Computed values

## TlGaGeTe3 (Cmcm, orthorhombic)
r2SCAN+rVV10 results
real permittivity ε′ at 633 nm: 25
ε″(633 nm): 18